Relaxed structures from a DFT study of Cl on O's site in a stack of amorphous HfO2 and amorphous SiO2 between TiN(001) electrodes with 1.7 more O per nm²

They can include metastable forms and reference structures, such as a clean host or a free molecule. Learned potentials proposed many of the starting structures, and made any amorphous part.

A periodic cell (ClHf35N65O121Si24Ti65), relaxed in r2SCAN:
311
Lattice="10.79 0 0 0 10.79 0 -0.2897 2.055 31.5144" pbc="T T T"
N 6.361 0.287 0.044
N 10.54 1.129 -0.003
N 3.91 1.939 0.049
N 5.513 4.412 0.018
N 0.545 7.716 0.013
N 8.838 9.406 0.038
N 2.222 10.216 0.04
N 8.035 2.736 0.104
Ti 3.463 4.01 0.142
N 9.679 5.267 0.077
Ti 0.98 5.686 0.137
Ti 5.095 6.488 0.143
N 7.163 6.873 0.068
Ti 2.622 8.137 0.143
N 4.663 8.545 0.056
Ti 4.293 10.623 0.081
Ti 5.938 2.326 0.165
Ti 6.39 0.261 2.143
N 8.45 0.685 2.098
Ti 10.523 1.096 2.083
N 1.789 1.511 2.081
Ti 3.84 1.903 2.13
N 5.954 2.336 2.128
Ti 8.083 2.745 2.117
N 10.104 3.172 2.085
Ti 1.348 3.536 2.13
N 3.453 3.998 2.117
N 7.607 4.822 2.102
Ti 9.642 5.242 2.126
N 0.954 5.662 2.106
Ti 3.032 6.075 2.122
N 5.118 6.495 2.117
Ti 7.219 6.917 2.117
N 9.26 7.328 2.087
Ti 0.497 7.769 2.137
N 2.61 8.16 2.115
N 6.785 8.983 2.092
Ti 8.849 9.406 2.114
N 0.128 9.823 2.074
Ti 2.183 10.267 2.111
N 4.288 10.643 2.119
Ti 5.573 4.421 2.161
Ti 4.719 8.586 2.152
N 10.512 1.105 4.235
Ti 5.947 2.331 4.217
N 8.022 2.756 4.248
N 1.369 3.586 4.227
Ti 3.441 4.003 4.219
N 5.532 4.418 4.236
N 9.673 5.249 4.225
Ti 0.97 5.674 4.208
N 3.036 6.083 4.245
Ti 5.106 6.497 4.208
N 7.194 6.906 4.242
N 0.545 7.75 4.221
Ti 2.616 8.159 4.226
N 4.708 8.572 4.239
Ti 6.792 8.993 4.228
N 8.853 9.403 4.217
Ti 4.282 10.653 4.241
N 6.369 11.054 4.241
Ti 8.437 0.689 4.291
Ti 1.796 1.515 4.287
N 3.86 1.93 4.256
Ti 10.089 3.167 4.276
Ti 7.61 4.826 4.267
Ti 9.264 7.324 4.26
Ti 0.132 9.828 4.251
N 2.204 10.24 4.257
N 5.936 2.34 6.34
Ti 1.343 3.6 6.337
N 3.438 4.014 6.319
Ti 5.529 4.426 6.308
Ti 9.664 5.256 6.311
N 0.956 5.678 6.34
N 5.119 6.498 6.317
Ti 0.551 7.758 6.314
N 2.633 8.166 6.331
Ti 4.722 8.57 6.319
Ti 8.864 9.394 6.321
Ti 6.365 11.042 6.34
N 8.433 0.685 6.367
Ti 10.511 1.095 6.367
N 1.782 1.523 6.374
Ti 3.857 1.944 6.415
Ti 8.001 2.77 6.394
N 10.076 3.176 6.382
N 7.598 4.832 6.359
Ti 3.06 6.093 6.388
Ti 7.175 6.902 6.39
N 9.267 7.324 6.368
N 6.79 8.987 6.381
N 0.134 9.823 6.369
Ti 2.204 10.234 6.412
N 4.287 10.646 6.364
Ti 8.396 0.644 8.42
Ti 1.73 1.589 8.426
Ti 5.906 2.354 8.418
Ti 10.085 3.237 8.424
Ti 3.426 4.037 8.362
N 5.503 4.428 8.366
Ti 7.585 4.794 8.435
N 9.675 5.248 8.405
Ti 0.9 5.705 8.412
Ti 5.144 6.511 8.388
Ti 9.322 7.317 8.445
N 0.558 7.754 8.428
Ti 2.646 8.158 8.398
N 4.749 8.585 8.394
N 8.87 9.392 8.404
Ti 0.095 9.757 8.445
Ti 4.362 10.582 8.374
N 3.832 1.928 8.533
N 1.329 3.638 8.457
N 3.046 6.095 8.503
N 7.21 6.905 8.539
Ti 6.819 9.038 8.514
N 6.35 11.052 8.466
N 10.509 1.109 8.562
N 7.994 2.751 8.609
N 2.249 10.24 8.714
O 2.906 8.091 10.435
O 8.483 0.692 10.46
O 5.803 2.497 10.491
O 7.567 4.773 10.511
O 5.176 6.461 10.543
O 9.215 7.114 10.536
O 0.158 9.888 10.466
O 1.64 1.943 10.581
O 3.106 4.039 10.571
O 0.992 5.83 10.577
Hf 3.247 6.129 10.64
O 7.126 8.91 10.611
Hf 3.827 2.119 10.661
O 10.059 3.068 10.68
Hf 7.16 6.795 10.698
Hf 7.75 2.781 10.877
Hf 2.151 9.82 10.946
Hf 10.567 1.004 11.02
O 3.98 10.854 11.214
Hf 1.001 3.946 11.336
Hf 10.474 7.056 12.002
Hf 7.913 10.157 11.993
O 1.353 8.204 12.343
O 1.333 11.117 12.428
O 6.808 1.138 12.46
O 2.739 5.573 12.623
O 9.418 1.066 12.669
O 10.523 5.059 12.66
O 9.37 8.831 12.711
O 3.799 2.151 12.752
O 7.979 3.446 12.863
O 7.115 6.64 12.859
O 6.111 9.502 12.961
Hf 4.947 11.221 13.123
O 5.181 4.444 13.289
O 1.418 3.191 13.431
Hf 2.229 7.185 13.804
Hf 6.973 4.832 13.871
Hf 3.411 4 13.983
O 4.109 7.737 14.006
Hf 8.08 1.75 14.09
Hf 6.086 7.906 14.144
Hf 1.881 1.126 14.165
O 10.572 7.072 14.193
O 3.369 10.418 14.259
O 8.25 10.451 14.372
Hf -0.071 4.526 14.613
Hf 9.9 9.025 14.659
O 9.829 2.717 14.922
O 0.309 10.752 14.885
O 5.98 11.674 14.91
O 1.864 5.501 14.979
O 3.542 2.146 15.098
O 8.721 5.131 15.3
O 6.866 3.264 15.359
O 6.31 6.199 15.379
O 8.028 8.191 15.365
O 1.644 8.387 15.411
O 5.545 9.077 15.8
O 4.247 4.338 15.853
Hf 3.513 9.21 15.981
O 1.337 2.04 16.174
Hf 5.127 2.327 16.213
Hf 7.162 10.3 16.204
O 8.242 1.395 16.286
Hf 10.307 1.138 16.394
Hf 8.406 6.623 16.582
O 3.446 7.11 16.587
O 0.182 5.04 16.672
O 9.366 10.024 16.725
Hf 1.356 6.761 16.776
Hf 4.992 5.839 16.906
O 10.177 7.607 16.996
O 3.155 10.77 17.055
Hf 8.043 3.267 17.178
O 6.092 11.613 17.473
O 6.131 4.079 17.665
O 9.908 2.717 17.75
O 6.747 6.827 17.751
Hf 2.244 1.566 17.924
O 0.541 11.111 18.036
O 4.079 2.546 18.067
O 1.522 8.522 18.13
O 7.12 9.423 18.159
O 8.746 5.017 18.258
Hf 10.436 9.325 18.306
Hf 0.116 4.265 18.557
O 1.508 5.881 18.669
O 4.324 9.014 18.738
O 4.468 6.27 18.823
O 7.455 2.331 18.969
O 1.576 3.125 19.037
Hf 5.888 7.935 19.194
Hf 5.548 3.148 19.332
Hf 7.055 11.068 19.277
Cl 8.966 7.688 19.735
Hf 2.589 9.244 19.662
O 9.041 10.598 19.875
O 2.772 11.365 19.897
Hf 2.871 5.853 20.118
O 5.365 12.044 20.139
Hf 8.309 5.413 20.286
O 0.481 9.484 20.306
O 10.133 4.549 20.63
O 6.444 9.448 20.648
O 4.434 4.498 20.681
O 6.241 6.541 20.726
O 2.949 7.67 20.745
O 6.84 4.105 20.779
Si 3.966 11.7 20.929
Si 10.052 10.209 21.126
Si 5.733 5.167 21.431
O 1.656 5.244 21.575
O 4.232 10.266 21.648
O -0.156 11.473 21.913
O 3.807 2.135 21.969
Si 0.32 4.526 22.041
O 8.317 5.971 22.119
Si 5.784 9.865 22.068
O 9.34 9.24 22.228
O 0.611 3.015 22.461
O 6.598 11.194 22.533
O 5.649 5.127 23.014
Si 0.548 1.547 23.073
O 5.708 8.774 23.243
O 10.356 5.165 23.326
O 2.063 11.826 23.377
Si 3.43 1.868 23.56
O 6.652 2.815 23.625
Si 8.916 5.871 23.6
O 0.672 8.52 23.551
Si 9.846 8.722 23.695
Si 6.297 12.052 23.9
O 3.226 9.204 24.011
Si 6.42 4.313 24.219
O 9.12 7.362 24.161
O 4.694 11.847 24.165
O 3.237 3.169 24.486
O 7.85 5.025 24.492
Si 4.656 8.584 24.47
O -0.222 12.196 24.475
Si 1.786 8.886 24.68
O 4.378 7.019 24.781
O 9.569 9.82 24.835
O 7.145 11.437 25.079
O 5.428 4.237 25.487
O 1.271 10.181 25.48
Si -0.187 10.898 25.477
O 1.968 7.628 25.683
Si 3.86 3.906 25.816
O 5.157 9.213 25.87
O 2.987 5.239 26.047
Si 3.314 6.792 26.015
Si 7.178 11.568 26.706
O 7.881 2.204 26.97
O 10.258 11.328 26.955
O 3.733 3.126 27.198
O 7.879 10.194 27.18
O 5.634 11.733 27.193
O 3.992 7.391 27.366
Si 4.919 8.735 27.434
O 8.213 4.802 27.59
O 8.664 7.485 27.609
O 1.697 12.417 27.655
O 10.185 3.002 27.824
Si 8.586 3.263 27.989
Si 0.115 12.355 28.043
Si 7.905 8.863 28.132
O 6.311 8.46 28.158
O 4.16 9.902 28.281
Si 2.805 2.537 28.404
Si 8.528 6.114 28.534
Si 4.999 11.281 28.619
O 3.921 12.388 29.224
O 2.056 3.51 29.417
O 9.792 5.636 29.445
O 8.086 2.909 29.476
O 8.668 9.267 29.486
O -0.109 11.793 29.509
O 7.326 6.494 29.555
O 6.237 11.055 29.581
Ti 8.13 2.766 31.3
Ti 1.585 3.574 31.295
Ti 9.869 5.267 31.277
Ti 8.938 9.346 31.303
Ti 7.27 6.843 31.368
Ti 6.487 11.061 31.45
Ti -0.16 11.846 31.356
N 1.112 5.641 31.508
N 2.746 8.13 31.488

A periodic cell (ClHf35N65O121Si24Ti65), relaxed in r2SCAN:
311
Lattice="10.79 0 0 0 10.79 0 -0.2897 2.055 31.5144" pbc="T T T"
N 6.362 0.284 0.047
N 10.541 1.125 -0.002
N 5.514 4.409 0.019
N 0.546 7.713 0.015
N 8.84 9.403 0.04
N 2.223 10.213 0.041
N 3.911 1.935 0.051
N 8.036 2.733 0.106
Ti 3.464 4.006 0.145
N 9.68 5.264 0.079
Ti 0.981 5.683 0.14
Ti 5.096 6.484 0.145
N 7.164 6.87 0.07
Ti 2.622 8.134 0.145
N 4.664 8.542 0.058
Ti 4.294 10.619 0.083
Ti 5.938 2.323 0.167
Ti 6.391 0.257 2.145
N 8.45 0.682 2.1
Ti 10.524 1.092 2.085
N 1.79 1.508 2.083
Ti 3.841 1.899 2.132
N 5.955 2.332 2.13
Ti 8.084 2.741 2.118
N 10.105 3.168 2.087
Ti 1.349 3.532 2.132
N 3.454 3.995 2.119
N 7.608 4.818 2.104
Ti 9.643 5.239 2.128
N 0.955 5.659 2.108
Ti 3.033 6.072 2.124
N 5.119 6.491 2.12
Ti 7.22 6.914 2.119
N 9.261 7.325 2.089
Ti 0.498 7.766 2.139
N 2.611 8.157 2.117
N 6.786 8.979 2.094
Ti 8.851 9.403 2.115
N 0.129 9.819 2.076
Ti 2.184 10.263 2.114
N 4.289 10.639 2.122
Ti 5.574 4.418 2.163
Ti 4.72 8.583 2.154
N 10.513 1.101 4.237
Ti 5.948 2.327 4.22
N 8.023 2.753 4.249
N 1.37 3.582 4.229
Ti 3.442 3.999 4.221
N 5.532 4.414 4.238
N 9.674 5.246 4.227
Ti 0.97 5.67 4.21
N 3.037 6.079 4.247
Ti 5.106 6.493 4.21
N 7.195 6.903 4.244
N 0.546 7.746 4.224
Ti 2.617 8.155 4.229
N 4.708 8.569 4.242
Ti 6.792 8.99 4.231
N 8.854 9.399 4.219
Ti 4.283 10.649 4.244
N 6.369 11.051 4.243
Ti 8.438 0.686 4.293
Ti 1.796 1.511 4.289
N 3.861 1.926 4.258
Ti 10.089 3.163 4.277
Ti 7.611 4.823 4.269
Ti 9.264 7.32 4.261
Ti 0.133 9.825 4.254
N 2.205 10.236 4.26
N 5.937 2.337 6.342
Ti 1.344 3.596 6.338
N 3.439 4.011 6.321
Ti 5.529 4.422 6.31
Ti 9.665 5.252 6.313
N 0.957 5.674 6.342
N 5.12 6.495 6.319
Ti 0.552 7.754 6.316
N 2.633 8.162 6.334
Ti 4.722 8.566 6.322
Ti 8.865 9.39 6.323
Ti 6.365 11.038 6.342
N 8.434 0.681 6.369
Ti 10.511 1.091 6.37
N 1.782 1.519 6.376
Ti 3.858 1.94 6.418
Ti 8.002 2.766 6.396
N 10.077 3.172 6.384
N 7.598 4.828 6.361
Ti 3.061 6.09 6.391
Ti 7.175 6.898 6.393
N 9.268 7.321 6.37
N 6.79 8.983 6.383
N 0.135 9.819 6.371
Ti 2.205 10.23 6.415
N 4.288 10.642 6.367
Ti 8.397 0.639 8.422
Ti 1.731 1.586 8.428
Ti 5.906 2.349 8.421
Ti 10.086 3.233 8.426
Ti 3.426 4.033 8.364
N 5.503 4.424 8.369
Ti 7.585 4.79 8.437
N 9.676 5.244 8.407
Ti 0.9 5.701 8.415
Ti 5.143 6.508 8.391
Ti 9.323 7.314 8.447
N 0.558 7.75 8.431
Ti 2.645 8.154 8.402
N 4.748 8.58 8.399
N 8.871 9.388 8.406
Ti 0.095 9.754 8.447
Ti 4.362 10.577 8.378
N 3.832 1.924 8.536
N 1.329 3.633 8.458
N 3.046 6.09 8.507
N 7.21 6.901 8.541
Ti 6.82 9.035 8.514
N 6.35 11.048 8.469
N 10.509 1.105 8.565
N 7.994 2.747 8.61
N 2.249 10.236 8.719
O 2.898 8.083 10.446
O 8.485 0.688 10.462
O 5.803 2.493 10.493
O 7.567 4.769 10.511
O 5.176 6.458 10.548
O 9.218 7.109 10.54
O 0.156 9.884 10.47
O 1.64 1.94 10.585
O 3.108 4.034 10.572
O 0.989 5.822 10.581
Hf 3.247 6.122 10.642
O 7.131 8.906 10.614
Hf 3.828 2.115 10.662
O 10.059 3.065 10.678
Hf 7.161 6.791 10.697
Hf 7.753 2.778 10.877
Hf 2.148 9.816 10.949
Hf 10.568 1.001 11.021
O 3.979 10.848 11.215
Hf 1.001 3.942 11.339
Hf 10.463 7.044 12.016
Hf 7.918 10.151 11.995
O 1.34 8.189 12.361
O 1.333 11.112 12.431
O 6.809 1.132 12.46
O 2.73 5.559 12.622
O 9.421 1.069 12.67
O 10.515 5.046 12.666
O 9.374 8.824 12.723
O 3.797 2.146 12.757
O 7.981 3.446 12.861
O 7.127 6.636 12.86
O 6.116 9.498 12.96
Hf 4.946 11.212 13.12
O 5.175 4.445 13.271
O 1.411 3.187 13.445
Hf 2.24 7.175 13.808
Hf 6.958 4.825 13.863
Hf 3.41 3.99 13.982
O 4.116 7.728 13.991
Hf 8.074 1.743 14.086
Hf 6.092 7.902 14.142
Hf 1.88 1.119 14.171
O 10.534 7.036 14.22
O 3.369 10.41 14.258
O 8.258 10.448 14.374
Hf -0.068 4.532 14.62
Hf 9.904 9.019 14.669
O 9.808 2.728 14.942
O 0.307 10.754 14.89
O 5.978 11.656 14.908
O 1.863 5.496 14.981
O 3.542 2.138 15.104
O 6.85 3.245 15.323
O 8.69 5.081 15.383
O 6.304 6.196 15.369
O 8.025 8.191 15.369
O 1.632 8.384 15.402
O 4.247 4.335 15.844
O 5.54 9.068 15.798
Hf 3.511 9.209 15.985
O 1.331 2.045 16.17
Hf 5.133 2.314 16.21
Hf 7.159 10.294 16.203
O 8.228 1.399 16.294
Hf 10.302 1.141 16.4
Hf 8.408 6.635 16.599
O 3.44 7.109 16.577
O 0.187 5.046 16.678
O 9.367 10.028 16.728
Hf 1.353 6.765 16.782
Hf 4.989 5.838 16.896
O 10.178 7.616 17.006
O 3.151 10.774 17.048
Hf 8.074 3.317 17.104
O 6.073 11.587 17.47
O 6.151 4.084 17.628
O 9.91 2.73 17.744
O 6.744 6.829 17.744
Hf 2.251 1.576 17.916
O 0.544 11.121 18.037
O 4.09 2.554 18.061
O 1.526 8.532 18.128
O 7.13 9.42 18.156
O 8.757 5.033 18.27
Hf 10.438 9.336 18.312
Hf 0.12 4.267 18.564
O 1.512 5.886 18.674
O 4.325 9.008 18.721
O 4.473 6.263 18.814
O 7.458 2.337 18.929
O 1.583 3.128 19.036
Hf 5.893 7.943 19.189
Hf 5.579 3.158 19.307
Hf 7.062 11.084 19.261
Cl 8.964 7.698 19.737
Hf 2.598 9.251 19.66
O 9.054 10.603 19.869
O 2.787 11.373 19.884
Hf 2.882 5.854 20.118
O 5.38 12.061 20.135
Hf 8.319 5.42 20.291
O 0.492 9.491 20.311
O 10.143 4.554 20.636
O 6.449 9.456 20.638
O 4.443 4.499 20.676
O 6.25 6.541 20.718
O 2.965 7.675 20.74
O 6.851 4.107 20.772
Si 3.978 11.713 20.919
Si 10.06 10.217 21.126
Si 5.741 5.165 21.425
O 1.667 5.251 21.578
O 4.24 10.276 21.636
O -0.152 11.484 21.913
O 3.811 2.14 21.966
Si 0.331 4.534 22.047
O 8.323 5.975 22.125
Si 5.791 9.871 22.059
O 9.345 9.249 22.227
O 0.621 3.024 22.468
O 6.605 11.196 22.531
O 5.662 5.13 23.009
Si 0.555 1.553 23.074
O 5.71 8.778 23.233
O 10.366 5.175 23.331
O 2.069 11.827 23.376
O 0.676 8.526 23.548
Si 3.436 1.87 23.556
O 6.658 2.817 23.624
Si 8.923 5.876 23.605
Si 9.851 8.728 23.693
Si 6.303 12.054 23.898
O 3.232 9.209 24.006
Si 6.427 4.316 24.216
O 9.124 7.37 24.162
O 4.7 11.848 24.161
O 3.243 3.171 24.483
O 7.859 5.025 24.495
Si 4.661 8.587 24.462
O -0.215 12.201 24.477
Si 1.792 8.89 24.675
O 4.383 7.022 24.772
O 9.574 9.827 24.834
O 7.15 11.439 25.077
O 5.433 4.241 25.483
O 1.276 10.184 25.479
Si -0.18 10.902 25.477
O 1.974 7.63 25.677
Si 3.865 3.908 25.813
O 5.165 9.214 25.863
O 2.992 5.241 26.042
Si 3.32 6.794 26.007
Si 7.184 11.569 26.704
O 7.889 2.204 26.969
O 10.264 11.33 26.955
O 3.737 3.128 27.196
O 7.884 10.194 27.179
O 5.642 11.735 27.193
O 3.998 7.392 27.358
Si 4.925 8.736 27.427
O 8.217 4.801 27.593
O 8.669 7.485 27.611
O 1.701 12.417 27.654
O 10.189 3.002 27.829
Si 8.59 3.262 27.992
Si 0.12 12.355 28.045
Si 7.909 8.863 28.131
O 6.316 8.46 28.153
O 4.165 9.902 28.274
Si 2.81 2.538 28.402
Si 8.531 6.113 28.536
Si 5.003 11.28 28.616
O 3.926 12.387 29.221
O 2.06 3.509 29.418
O 9.794 5.635 29.448
O 8.087 2.906 29.477
O 8.669 9.266 29.488
O -0.105 11.79 29.509
O 7.329 6.494 29.556
O 6.237 11.051 29.583
Ti 8.131 2.763 31.302
Ti 1.587 3.571 31.297
Ti 9.87 5.264 31.279
Ti 8.939 9.344 31.304
Ti 7.271 6.84 31.369
Ti -0.158 11.843 31.357
N 1.113 5.637 31.51
N 2.747 8.127 31.49
Ti 6.487 11.058 31.45

A periodic cell (ClHf35N65O121Si24Ti65), relaxed in r2SCAN:
311
Lattice="10.79 0 0 0 10.79 0 -0.2897 2.055 31.5144" pbc="T T T"
N 6.364 0.293 0.047
N 10.545 1.129 -0.003
N 3.909 1.941 0.047
N 5.515 4.415 0.018
N 0.545 7.72 0.009
N 8.842 9.409 0.038
N 2.216 10.217 0.036
N 8.037 2.745 0.106
Ti 3.464 4.012 0.141
N 9.68 5.27 0.078
Ti 0.983 5.69 0.136
Ti 5.096 6.492 0.142
N 7.162 6.878 0.071
Ti 2.624 8.14 0.14
N 4.665 8.549 0.059
Ti 4.293 10.629 0.078
Ti 5.939 2.329 0.165
Ti 6.391 0.265 2.144
N 8.453 0.689 2.1
Ti 10.527 1.096 2.082
N 1.79 1.514 2.083
Ti 3.84 1.905 2.129
N 5.956 2.339 2.128
Ti 8.086 2.75 2.117
N 10.106 3.174 2.086
Ti 1.349 3.538 2.13
N 3.454 4.001 2.116
N 7.609 4.825 2.104
Ti 9.644 5.247 2.127
N 0.956 5.665 2.104
Ti 3.033 6.078 2.121
N 5.12 6.498 2.116
Ti 7.221 6.921 2.117
N 9.262 7.332 2.087
Ti 0.499 7.775 2.135
N 2.612 8.164 2.113
N 6.788 8.987 2.095
Ti 8.855 9.409 2.112
N 0.13 9.825 2.072
Ti 2.182 10.269 2.108
N 4.289 10.646 2.118
Ti 5.576 4.424 2.162
Ti 4.721 8.591 2.152
N 10.515 1.107 4.236
Ti 5.951 2.333 4.216
N 1.372 3.588 4.227
Ti 3.444 4.005 4.218
N 5.535 4.421 4.236
N 9.676 5.252 4.225
Ti 0.973 5.676 4.208
N 3.04 6.085 4.244
Ti 5.109 6.499 4.206
N 7.197 6.909 4.242
N 0.548 7.753 4.22
Ti 2.619 8.162 4.223
N 4.711 8.575 4.238
Ti 6.794 8.997 4.231
N 8.857 9.406 4.217
Ti 4.284 10.657 4.238
N 6.372 11.058 4.242
Ti 8.441 0.692 4.291
Ti 1.798 1.517 4.288
N 3.863 1.932 4.255
N 8.025 2.759 4.25
Ti 10.092 3.169 4.277
Ti 7.613 4.829 4.268
Ti 9.266 7.327 4.258
Ti 0.136 9.831 4.256
N 2.207 10.242 4.256
N 5.941 2.343 6.34
Ti 1.348 3.602 6.338
N 3.442 4.016 6.319
Ti 5.533 4.427 6.307
Ti 9.669 5.258 6.31
N 0.961 5.68 6.337
N 5.124 6.5 6.315
Ti 0.557 7.76 6.312
N 2.637 8.168 6.33
Ti 4.724 8.571 6.315
Ti 8.87 9.398 6.323
Ti 6.372 11.047 6.34
N 8.438 0.687 6.374
Ti 10.513 1.096 6.37
N 1.785 1.525 6.375
Ti 3.862 1.946 6.416
Ti 8.005 2.772 6.402
N 10.081 3.178 6.383
N 7.602 4.835 6.358
Ti 3.066 6.096 6.386
Ti 7.179 6.904 6.391
N 9.272 7.327 6.367
N 6.794 8.99 6.38
N 0.138 9.825 6.37
Ti 2.208 10.236 6.413
N 4.292 10.649 6.361
Ti 8.401 0.641 8.432
Ti 1.734 1.589 8.428
Ti 5.912 2.354 8.42
Ti 10.089 3.239 8.423
Ti 3.434 4.035 8.363
N 5.508 4.43 8.368
Ti 7.588 4.806 8.433
N 9.681 5.251 8.405
Ti 0.907 5.709 8.406
Ti 5.151 6.514 8.386
Ti 9.327 7.321 8.442
N 0.565 7.755 8.426
Ti 2.656 8.159 8.399
N 4.753 8.586 8.393
N 8.874 9.394 8.409
Ti 0.102 9.756 8.446
Ti 4.368 10.583 8.367
N 3.838 1.926 8.528
N 1.333 3.64 8.466
N 3.054 6.094 8.498
N 7.216 6.913 8.539
Ti 6.821 9.041 8.498
N 6.354 11.054 8.467
N 10.512 1.106 8.569
N 7.999 2.755 8.611
N 2.258 10.241 8.72
O 2.908 8.083 10.441
O 5.814 2.489 10.499
O 7.57 4.795 10.516
O 5.187 6.467 10.539
O 9.226 7.125 10.53
O 0.166 9.875 10.472
O 8.486 11.473 10.495
O 1.643 1.939 10.575
O 3.118 4.03 10.574
O 1.014 5.836 10.562
Hf 3.262 6.122 10.635
O 7.123 8.921 10.634
Hf 3.841 2.099 10.654
O 10.062 3.059 10.663
Hf 7.164 6.819 10.696
Hf 7.766 2.81 10.852
Hf 2.169 9.821 10.949
Hf 10.575 0.991 11.017
Hf 1.003 3.942 11.299
O 3.986 10.852 11.268
Hf 10.501 7.064 11.979
Hf 7.902 10.135 12.023
O 1.372 8.218 12.367
O 1.343 11.119 12.42
O 6.798 1.134 12.505
O 10.516 5.059 12.597
O 2.762 5.594 12.626
O 9.461 1.091 12.698
O 3.751 2.151 12.735
O 9.37 8.795 12.74
O 8.013 3.47 12.835
O 7.109 6.699 12.87
O 6.064 9.511 12.995
O 5.199 4.45 13.171
Hf 4.947 11.252 13.206
O 1.406 3.23 13.463
Hf 6.951 4.858 13.796
Hf 2.252 7.186 13.82
Hf 3.455 3.977 13.948
Hf 8.103 1.734 14.049
Hf 1.908 1.134 14.149
O 10.617 6.984 14.192
O 4.133 7.717 14.177
Hf 6.14 7.947 14.224
O 3.365 10.42 14.345
O 8.248 10.414 14.369
Hf 0.008 4.658 14.57
Hf 9.897 8.997 14.699
O 0.297 10.731 14.832
O 9.778 2.895 15.039
O 1.924 5.51 15.001
O 6.015 11.651 14.989
O 3.65 2.135 15.057
O 6.916 3.282 15.205
O 6.354 6.183 15.418
O 8.005 8.178 15.407
O 1.662 8.346 15.438
O 8.718 5.175 15.454
O 4.362 4.356 15.752
O 5.587 9.124 15.885
Hf 3.547 9.138 16
O 1.417 1.884 16.136
O 8.304 1.427 16.203
Hf 5.262 2.383 16.219
Hf 7.228 10.354 16.308
Hf 10.345 11.856 16.406
Hf 8.378 3.483 16.713
O 0.239 4.971 16.676
Hf 8.249 6.68 16.733
O 9.397 10 16.677
Hf 1.28 6.769 16.847
O 3.438 7.147 16.795
Hf 4.928 5.832 16.927
O 10.087 7.568 16.96
O 3.081 10.421 17.395
O 6.335 11.777 17.609
O 9.975 2.679 17.713
O 6.207 3.855 17.667
O 4.037 2.344 17.844
Hf 2.232 1.441 17.933
O 6.556 6.778 17.894
O 0.502 11.062 18.041
O 1.362 8.454 18.14
O 8.733 4.913 18.25
O 7.314 9.543 18.233
Hf 10.292 9.264 18.4
Hf 0.242 4.184 18.573
O 3.994 5.213 18.604
O 1.339 5.911 18.745
O 4.508 8.786 18.897
O 1.756 3.093 18.997
Hf 4.899 3.539 19.223
Hf 6.234 8.14 19.39
Hf 2.627 9.319 19.45
Hf 7.144 11.368 19.421
O 7.949 2.382 19.706
Cl 8.953 7.475 19.756
O 9.15 10.63 19.813
O 2.815 11.386 19.914
O 5.311 1.542 20.107
Hf 8.282 4.264 20.142
Hf 2.705 5.976 20.235
O 0.553 9.541 20.271
O 6.324 4.315 20.499
O 10.274 4.149 20.625
O 2.791 7.822 20.67
O 6.623 9.681 20.743
O 5.658 6.839 20.844
Si 4.013 11.788 20.936
O 4.074 4.688 21.022
Si 10.188 10.368 21.062
Si 5.504 5.371 21.478
O 1.48 5.407 21.624
O 4.348 10.382 21.662
O 0.039 11.681 21.732
O 8.089 5.41 21.822
O 3.722 2.172 22.008
Si 0.298 4.459 22.078
Si 5.866 10.007 22.141
O 9.423 9.529 22.207
O 6.671 11.344 22.577
O 0.798 3.088 22.728
Si 0.612 1.543 23.096
O 5.588 5.204 23.057
O 10.183 5.126 23.224
Si 8.714 5.798 23.26
O 5.744 8.909 23.307
O 8.884 7.376 23.55
O 0.611 8.405 23.506
O 2.086 11.8 23.52
Si 3.43 1.894 23.604
Si 9.791 8.699 23.552
O 6.665 2.912 23.668
Si 6.323 12.156 23.946
O 3.183 9.163 23.951
Si 6.376 4.411 24.234
O 4.726 11.903 24.187
O 10.45 11.995 24.346
O 7.78 5.175 24.442
O 3.251 3.195 24.532
Si 4.633 8.639 24.467
Si 1.739 8.809 24.609
O 4.414 7.065 24.807
O 9.511 9.608 24.867
O 7.159 11.492 25.11
O 1.206 10.083 25.432
Si 10.525 10.762 25.427
O 5.433 4.283 25.54
O 1.954 7.577 25.634
Si 3.871 3.928 25.853
O 5.064 9.291 25.886
Si 3.322 6.809 26.011
O 3.005 5.259 26.088
Si 7.164 11.589 26.732
O 10.253 11.305 26.892
O 7.863 2.219 27.013
O 3.732 3.135 27.231
O 7.868 10.214 27.197
O 5.618 11.746 27.215
O 3.95 7.432 27.377
Si 4.88 8.769 27.437
O 8.232 4.81 27.594
O 8.654 7.499 27.604
O 1.699 12.392 27.657
O 10.193 2.977 27.803
Si 8.605 3.274 27.996
Si 0.106 12.316 27.997
O 6.289 8.472 28.131
Si 7.883 8.87 28.125
O 4.147 9.918 28.332
Si 2.791 2.531 28.41
Si 8.532 6.128 28.526
Si 4.99 11.296 28.642
O 3.912 12.401 29.252
O 2.03 3.503 29.42
O 9.796 5.655 29.445
O 8.118 2.935 29.493
O 8.646 9.262 29.488
O -0.128 11.768 29.476
O 7.33 6.505 29.552
O 6.241 11.073 29.591
Ti 8.137 2.772 31.306
Ti 1.577 3.573 31.286
Ti 9.87 5.279 31.271
Ti 8.934 9.347 31.297
Ti -0.159 11.841 31.322
Ti 7.27 6.844 31.362
N 1.112 5.644 31.51
N 2.747 8.133 31.488
Ti 6.489 11.068 31.452
